- CoZnAsBr (R3m, #160), under biaxial strain of +1.2% in the (0001) plane: DFT-PBE density of states within about 0.2 eV of the Fermi level 0.385 states/eV per atom, mean Fermi velocity 3.658 10⁵ m/s
- magnesium selenide (MgSe) (P6$_{3}$mc, #186), using the MgS cell parameters: DFT-PBE static permittivity 6.4
- Os3NiSb3As5 (Pm), -2% biaxial strain in the (001) plane: DFT-PBE lattice constant a 5.507 Å, lattice constant b 3.108 Å, lattice constant c 12.94 Å, density 10.27 g/cm³, mean distance to the nearest neighbour 2.496 Å, shortest distance from As to its first shell of neighbours 2.407 Å
- ZrSSe, 2D slab: DFT-PBE electron affinity 5.19 eV